Simulation summary

According to r2SCAN, for the best-conducting or the mean polarisation, trigonal RbK7ZnSn [P3m1, trigonal] (wavelength: 633, thickness: 10) has a lowest plasmon excitation energy (polarization-averaged or polarized along the best-conducting direction) of 2.28 eV.